At the transition-state theory on r²SCAN+rVV10 level, a single Cr adatom on θ-TaN(0001), with a full layer of NH in the places of the next N (remark: this method missed its lab check on barriers; the program warned about an electronic state; the slab's magnetism may be an artefact; an idealized termination; the prefactor is assumed, and may be tenfold off) shows a k_hop per path along the easiest direction (T = 25 °C) of 2e-05 s⁻¹, a k_hop per path along the easiest direction (T = 100 °C) of 0.082 s⁻¹, a k_hop per path along the easiest direction (T = 250 °C) of 1200 s⁻¹ and a k_hop per path along the easiest direction (T = 400 °C) of 250000 s⁻¹.
At the RPBE level, CuAl2 (θ phase) (211) twin boundary with Ag on Cu sites (solute coverage of one atom per 0.74 nm²) (remark: not checked against measurements) shows a Rice-Wang change in work of separation per solute atom, solute at its most stable site on either fracture surface (negative if embrittling) of -0.64 eV.
According to r²SCAN molecular dynamics, the recoil ejection of F from the surface of initially clean W(110) surface with F at a coverage of 21.2 × 10¹⁴ cm⁻² (single trajectory, topmost F bonded to 1 surface W atom and given 6.779 eV of kinetic energy along the outward normal, 0.85 nm² supercell, T = 0 K) has an increase in potential energy at t = 6.86 fs of 1.95 eV, an increase in potential energy at t = 15.55 fs of 3.98 eV, an increase in potential energy at t = 27.18 fs of 5.10 eV, an increase in potential energy at t = 39.39 fs of 5.44 eV and an increase in potential energy at t = 56.79 fs of 5.45 eV.
According to HSE06//r²SCAN+rVV10, an individual chromium adatom on the surface of monolayer 1T-ZrS2 (remark: the same calculation in r2SCAN+rVV10 missed its lab check on barriers; the program warned about an electronic state; may depend on the cell and k-mesh) has a ΔE_hop, easy direction of 0.445 eV.
At the r²SCAN level, P on Si's site next to a vacancy of Si in HfSiO4 (space group I41/amd) (charge -3, C1 symmetry, local vibrational mode: the only one) (remark: its lab check passed, but had no case like this; the structure may be metastable in r2SCAN; may lie within the host's longitudinal optical band) shows a harmonic frequency of 1155 cm-1.
According to HSE06 ΔSCF on r²SCAN geometries, an O atom (neighbours Zn at 1.96 Å (which has 4 O), Zn at 1.97 Å (4 O), Zn at 2.02 Å (4 O), In at 2.15 Å (3 O); 3.09 Å from the defect) at an O vacancy holding one H (charge -1; as H on metal; the missing O was bonded to 2 In and 2 Zn; nearest metals Zn at 1.8 Å, Zn at 2.0 Å, In at 2.3 Å, In at 2.7 Å and Zn at 3.4 Å) in In-Zn-O in the amorphous phase (In:Zn at. ratio 1:5) (remark: not checked against measurements; a learned potential made the glass; it may ionize in a larger cell; metals trap two of the electrons, and in HSE06 such forms are almost never as stable as charge +1; without the cell's charged background, about 0.2 eV higher per unit of positive charge) has an O 1s core-level shift (CLS) from the mean O binding energy in the pristine film of -0.38 eV.
At the r²SCAN level, Hf-site Sr in O-enriched Mo(110)/m-HfO2(010)/Mo(110) (+5.6 O/nm²) (2.9 Å from the electrode's outer plane at interface 1, at a site bonded to 7 O, 9.4×10¹³ per cm²) (remark: one site in one model; not checked against measurements) shows an E_f at the electrode Fermi level, relative to fcc Sr and hcp Hf of 1.74 eV.
According to r²SCAN on r²SCAN+rVV10 geometries, a Cl atom (in Cl3Ti; bonded to Ti) of the adsorbed product of the step TiCl4 → TiCl3* + Cl* on bare AlN(10-10) (coverage 1.08 per nm²) (remark: the product may have lower forms) has a Cl Bader charge (ground state) of -0.57 e, a Cl Bader charge (core-hole state, incl. hole charge) of 0.09 e and an increase in the adsorbate's Bader electron population with the core hole (an overestimate of the charge transfer) of 0.36.
At the r²SCAN ΔSCF on r²SCAN+rVV10 geometries level, a surface Hf atom (bonded to 3 O and 4 F, and to F of the adsorbate; 2.1 Å below the adsorbate-free surface's top heavy atom) beside intact adsorbed BF3 on fluorinated monoclinic HfO2(-111), with 18.3 F per nm² (coverage 0.76 per nm²) (remark: its lab check passed, but had no case like this; the surface is metastable, as it has a lower form; a bond of the surface opens; less sure for a transition metal in a compound) shows a ΔBE(Hf 4f7/2) vs. the substrate peak of 1.11 eV, an initial-state Hf 4f7/2 chemical shift referenced to the substrate signal of 0.79 eV and a final-state relaxation term in BE(Hf 4f7/2) − BE(substrate Hf 4f7/2) of 0.32 eV.
At the harmonic transition-state theory on optB88-vdW//rev-vdW-DF2 level, the reaction SiH2Cl2* → SiH2Cl* + Cl* on Ni/Si-terminated NiSi(111) precovered with 6.9 Cl per nm² (1.16 nm² cell) (remark: the same calculation in rev-vdW-DF2 missed its lab check on clean surfaces' barriers; the layer rearranges into a higher form than its reference, and a lower one may exist) shows a log10(k_rev/s⁻¹) at 300 °C, per site at unit coverages of 2.0.
According to HSE06 on r²SCAN geometries, P-site Ga at the 90° In-core Shockley partial in InP (space group F-43m, #216) (Burgers vector 1/6⟨112⟩, line along ⟨110⟩, glide plane (111), core structure: glide set, with the double-period reconstruction, one defect per 16.7 Å of line) (remark: the same calculation in r2SCAN missed its lab check in Si; includes the potential of a charged line, which depends on the cell) has a binding energy of the defect to the dislocation, positive for attraction, Fermi level 64% of the way from VBM to CBM, charge state +2 at the core vs -1 in the bulk of 1.80 eV.
At the r²SCAN+rVV10 level, a ferroelectric Pca2_1 Hf0.5Zr0.5O2(001) film sandwiched between N-terminated TiN(111) electrodes under short-circuit conditions (abrupt monodomain MFM stack, ordered alloy of 8 cation layers, rs-TiN strained to the ferroelectric's lattice, P with respect to cubic fluorite) (remark: not checked against measurements; an electrode reconstructed) shows an electric field across the film thickness (negative when opposing the polarisation) of 8.7 MV/cm.